Within PBE0-D3(BJ)//ωB97X-D3(BJ), the gas-phase dissociative ionization e⁻ + GaBr3(NHMe2) → GaBr2(NHMe2) + Br⁺ + 2 e⁻ (remark: not checked against measurements) is found to have a thermodynamic threshold energy at 0 K of 15.59 eV.

Within B2GP-PLYP-D3(BJ)//ωB97X-D3(BJ), the gas-phase dissociative electron attachment e⁻ + AcOMe → CH3OCO⁻ + CH3 (parent molecule: methyl acetate) (remark: not checked against measurements) is found to have a thermodynamic threshold energy at 0 K of 2.71 eV.

Within r2SCAN-D4//ωB97X-D3(BJ), the reaction AuCl(PH3)(g) + e⁻ → AuCl⁺(g) + PH3(g) + 2e⁻ (remark: not checked against measurements) is found to have a thermodynamic threshold energy at 0 K of 12.87 eV.

the gas-phase dissociative electron attachment e⁻ + Sn(NMe2)4 → Sn(NMe2)3 + NMe2⁻ was studied in ωB97M-V//ωB97X-D3(BJ) (remark: not checked against measurements), where its thermodynamic threshold energy at 0 K equals 1.96 eV.

Within B2GP-PLYP-D3(BJ)//ωB97X-D3(BJ), the gas-phase dissociative ionization e⁻ + SbH2(OEt) → SbH2 + OEt⁺ (rearranged) + 2 e⁻ (remark: not checked against measurements) is found to have a thermodynamic threshold energy at 0 K of 9.04 eV.

Within ωB97M-V//ωB97X-D3(BJ), the reaction HfF(OH)3(g) + e⁻ → HfF(OH)2⁺(g) + OH(g) + 2e⁻ (remark: not checked against measurements) is found to have a thermodynamic threshold energy at 0 K of 12.58 eV.

Within CCSD(T)//ωB97X-D3(BJ), the gas-phase ion-pair formation e⁻ + Ge2 → Ge⁺ + Ge⁻ + e⁻ (parent molecule: digermanium) (remark: not checked against measurements) is found to have a thermodynamic threshold energy at 0 K of 9.22 eV.

the gas-phase dissociative ionization e⁻ + Mg(NH2)(OiPr) → Mg(OiPr) + NH2⁺ + 2 e⁻ was studied in r2SCAN-D4//ωB97X-D3(BJ) (remark: not checked against measurements), where its thermodynamic threshold energy at 0 K equals 14.36 eV.

the gas-phase ion-pair formation e⁻ + IrMeF → IrF⁻ + CH3⁺ + e⁻ was studied in CCSD(T)//ωB97X-D3(BJ) (remark: not checked against measurements; a ground state's spin is unsure), where its thermodynamic threshold energy at 0 K equals 10.80 eV.

Within r2SCAN-D4//ωB97X-D3(BJ), the gas-phase dissociative ionization e⁻ + c-C4H8 → C4H7⁺ (SMILES [CH]1CCC1) + H + 2 e⁻ (parent molecule: cyclobutane) is found to have a thermodynamic threshold energy at 0 K of 10.96 eV.

the dissociative (e,2e) reaction of gas-phase GaF2Cl leading to neutral GaF2 and the Cl⁺ ion was studied in ωB97M-V//ωB97X-D3(BJ) (remark: not checked against measurements), where its thermodynamic threshold energy at 0 K equals 17.08 eV.

Within PBE0-D3(BJ)//ωB97X-D3(BJ), the gas-phase dissociative ionization e⁻ + SiPhF3 → SiPhF2 + F⁺ + 2 e⁻ (remark: not checked against measurements) is found to have a thermodynamic threshold energy at 0 K of 24.15 eV.

Within B2GP-PLYP-D3(BJ)//ωB97X-D3(BJ), the gas-phase dissociative electron attachment e⁻ + ZnCl(NC4H8) → Zn(NC4H8) + Cl⁻ (ligand: pyrrolidino) (remark: not checked against measurements) is found to have a thermodynamic threshold energy at 0 K of 1.01 eV.

Within r2SCAN-D4//ωB97X-D3(BJ), the gas-phase dissociative ionization e⁻ + SiMeF → SiMe⁺ + F + 2 e⁻ (remark: not checked against measurements) is found to have a thermodynamic threshold energy at 0 K of 13.38 eV.

the gas-phase dissociative ionization e⁻ + Mo(CO)2(NO) → Mo(CO)2⁺ + NO + 2 e⁻ was studied in CCSD(T)//ωB97X-D3(BJ) (remark: not checked against measurements; a large triples correction; spin-contaminated), where its thermodynamic threshold energy at 0 K equals 9.66 eV.

the gas-phase dissociative electron attachment e⁻ + Al(SH)2 → Al(SH)⁻ + SH was studied in r2SCAN-D4//ωB97X-D3(BJ) (remark: not checked against measurements), where its thermodynamic threshold energy at 0 K equals 2.06 eV.

Within ωB97M-V//ωB97X-D3(BJ), the gas-phase ion-pair dissociation e⁻ + TaCl4(NH2) → TaCl3(NH2)⁺ + Cl⁻ + e⁻ (remark: not checked against measurements) is found to have a thermodynamic threshold energy at 0 K of 7.05 eV.

the I-loss channel forming CoI⁻ in DEA to gaseous CoI2 was studied in B2GP-PLYP-D3(BJ)//ωB97X-D3(BJ) (remark: not checked against measurements; a ground state's spin is unsure), where its thermodynamic threshold energy at 0 K equals 1.61 eV.

Within B2GP-PLYP-D3(BJ)//ωB97X-D3(BJ), gas-phase PF3⁺ formation via e⁻ + RuH(PF3)3 → RuH(PF3)2 + PF3⁺ + 2e⁻ (remark: not checked against measurements) is found to have a thermodynamic threshold energy at 0 K of 13.07 eV.

Within r2SCAN-D4//ωB97X-D3(BJ), the gas-phase dissociative electron attachment e⁻ + AlH2(hmds) → AlH(hmds)⁻ + H (hmds: bis(trimethylsilyl)amido) (remark: not checked against measurements) is found to have a thermodynamic threshold energy at 0 K of 2.28 eV.

the gas-phase dissociative electron attachment e⁻ + RuCpH → RuCp⁻ + H was studied in PBE0-D3(BJ)//ωB97X-D3(BJ) (remark: not checked against measurements; a ground state's spin is unsure), where its thermodynamic threshold energy at 0 K equals 2.53 eV.

Within ωB97M-V//ωB97X-D3(BJ), the gas-phase dissociative electron attachment e⁻ + MnMe(CO)3 → Mn(CO)3 + CH3⁻ (remark: not checked against measurements; the double hybrid and the other functionals disagree; a ground state's spin is unsure) is found to have a thermodynamic threshold energy at 0 K of 2.07 eV.

the gas-phase dissociative ionization e⁻ + MeCp → C5H4⁺ (SMILES [C]1C=CC=C1) + CH3 + 2 e⁻ (parent molecule: methylcyclopentadienyl radical) was studied in r2SCAN-D4//ωB97X-D3(BJ) (remark: not checked against measurements), where its thermodynamic threshold energy at 0 K equals 12.64 eV.

the gas-phase dissociative ionization e⁻ + CF3NF2 → CF3 + NF2⁺ + 2 e⁻ (parent molecule: pentafluoromethylamine) was studied in PBE0-D3(BJ)//ωB97X-D3(BJ), where its thermodynamic threshold energy at 0 K equals 14.16 eV.